Computed values

With OFR2, we obtain for Cs2NaNbOF5 [I4mm, tetragonal] (remark: doubtful: the average over energy may be far from the value at the Fermi level itself, and can even change the other way) a density of states within about 0.4 eV of the Fermi level of 0.282 states/eV per atom.
With PET-OMAD-S (machine-learned potential), we obtain for ZrSbSe [Immm, orthorhombic] a bulk modulus of 80 GPa.
Calculations on a sheet of Ca2SCl2 [R-3m, rhombohedral] (2 layers) with sX-LDA yield an ionization energy of 7.77 eV.
Calculations on an Y6BS5(100) slab [C2/m, monoclinic] (9.4 Å film) with DFT (r2SCAN) yield a density of states within about 0.2 eV of the Fermi level of 0.402 states/eV per atom.
Calculations on ordered Hf1.5Zr2.5InBi [Imm2, orthorhombic] with DFT (r2SCAN) yield an energy of formation of -0.27 eV/atom.
Calculations on CaInAs [P4/nmm, tetragonal] with DFT (PBEsol) yield a density of states within about 0.2 eV of the Fermi level of 0.316 states/eV per atom.
Calculations on a sheet of RhPCl2 [P3m1, trigonal] (2 layers) with HSE06+D3 yield a calculated band gap of 2.43 eV.
Calculations on a NbAu4(110) slab [I4/m, tetragonal] (13.5 Å film) with DFT (PBEsol) yield a work function of 5.20 eV.